Calculated properties

When bromine trapped by the titanium vacancy in TiAl [P4/mmm] (Br coordinated by 4 Ti and 8 Al) is calculated with DFT-r2SCAN (remark: run without spin, though r2SCAN would give the crystal moments), the q_Bader(Br) is -1.02 e and the QTAIM atomic basin volume of Br is 21.2 Å³.
We ran DFT-r2SCAN on Br at an interstitial site (Br_i) in TaC [Fm-3m] (most stable site, Br takes a site of C and pushes that atom out, Br next to 6 C and 6 Ta, host C displaced off the lattice sites) and found that its q_Bader(Br) is -0.70 e and its QTAIM atomic basin volume of Br is 16.2 Å³.
We ran DFT-r2SCAN on bromine trapped by the tantalum vacancy in Ta2N [P-31m] (Br coordinated by 7 Ta and 4 N) and found that its q_Bader(Br) is -0.67 e and its QTAIM atomic basin volume of Br is 18.2 Å³.
When a Br atom (bonded to Br) of intact adsorbed Br2 on clean α-Al2O3(0001) slab (surface concentration Γ = 0.73 nm⁻²) is calculated with r2SCAN on r2SCAN+rVV10 geometries, the ground-state partial charge on Br from Bader analysis is -0.11 e.
When a Br atom (bonded to Si) of intact adsorbed SiBr4 on clean Rh(111) (surface concentration Γ = 1.01 nm⁻²) is calculated with r2SCAN on r2SCAN+rVV10 geometries (remark: at best metastable, as a reacted form is lower), the ground-state partial charge on Br from Bader analysis is -0.64 e.
When Br at an interstitial site (Br_i) in Ta [Im-3m] (most favorable position, Br 6-fold coordinated by Ta) is calculated with DFT-r2SCAN, the q_Bader(Br) is -1.16 e and the QTAIM atomic basin volume of Br is 17.2 Å³.